DFT results

Compound  Space group  System  Method  Remark  Result
CoPdCu₂N  P4/mmm  under biaxial strain of -4.5% in the (001) plane  r2SCAN+SOC  -  density of electronic states g(E) within roughly 0.2 eV on either side of the Fermi level 0.700 states/eV per atom; largest local spin magnetic moment μ_spin 1.691 μ_B; maximum magnitude of the site-projected orbital moment 0.110 μ_B
Rb₂NaInI₄  P2/m  -  GGA-PBEsol  -  elastic Debye temperature θD 117.9 K
OF₂ (oxygen difluoride)  I4₁/amd  -  HSE06+D3  without LO-TO splitting  highest phonon wavenumber at q = 0 (without LO–TO splitting) 1063 cm⁻¹
Al4PAsSb2  R3m  -  r2SCAN+rVV10  -  ΔHf -0.4 eV per atom
TaNb₂Si₂C₅  P3m1  -  GGA-PBEsol  -  stiffness matrix element C33 413.8 GPa; stiffness matrix element C44 46.94 GPa; Voigt-Reuss-Hill Poisson ratio ν_VRH 0.325; vL (polycrystal) 7.071 km/s; transverse acoustic velocity vT in polycrystalline form 3.598 km/s; elastic Debye temperature θD 517.5 K
Nb5WC3N3  P3m1  -  MS0  -  ΔHf -0.7 eV per atom
IrCd₂  Fm3̄m  -  AM05+SOC  -  calculated E_gap 0.0 eV
InGa2SbAs2  Imm2  -  HSE  -  ΔHf -0.3 eV per atom
CGe₃  P4̄m2  -  r²SCAN  without LO-TO splitting  highest phonon wavenumber at q = 0 (without LO–TO splitting) 562 cm⁻¹
ZrAuCuAl  F4̄3m  at the lattice parameters of ZrNiCuAl  GGA-PBEsol  doubtful  avg. Fermi velocity vF 6.479 10⁵ m/s
ordered Sn₀.₂₅Ge₀.₇₅Se₀.₇₅Te₀.₂₅  Pm  -  rVV10  -  bulk modulus B 26 GPa
ScZr₂Al  P4/mmm  -  r²SCAN  -  ρ0 × λ (∥ c) 14.29 10⁻¹⁶ Ω m²